DFT results

A Sr atom (bonded to 10 C, and to 2 O of the surface) of intact adsorbed Sr(C5Me5)2 on α-cristobalite SiO2(101) surface with 4.9 single silanol groups per nm² (adsorbed at an areal density of 0.61/nm²) was studied in HSE06 ΔSCF on r2SCAN+rVV10 geometries (remark: not checked against measurements; at best metastable, as a reacted form is lower), where its core-level Sr 3d5/2 binding-energy shift (relative to Sr bonded to 10 C in gaseous Sr(C5Me5)2) equals -0.30 eV.